DFT results

PBE+D3(BJ) gives a 2D sheet of BiSbSe₃ (#160) (1L nanosheet) (remark: doubtful) an E_vac − E_CBM of 4.94 eV. r2SCAN predicts that a 2D sheet of titanium(IV) selenide has an electronic density of states near the Fermi level (within about 0.4 eV) of 0.317 states/eV per atom.